Simulation summary

* tetragonal RbBa2V3O10 [P4/mmm]: r²SCAN max. atomic spin moment ms 0.000 μ_B